DFT results

α-cristobalite SiO₂(101) slab bearing 4.9 single silanols (≡Si-OH) per square nanometer of surface, gain peak (mostly the O-H stretch of weakly hydrogen-bonded OH bonded to Si) in the infrared difference spectrum (after less before, reacting groups only, field normal to the surface, 20 cm-1 line width) of the step O-SiMe3* + SiCl4 → O-SiCl3* + SiMe3Cl (earlier: SiMe3(NMe2) binds at O-H and loses NMe2 as HNMe2), 1.6 nm² cell | r2SCAN+rVV10 (remark: such values missed their lab check in r2SCAN+rVV10; the product may have lower forms) | harmonic frequency 3749 1/cm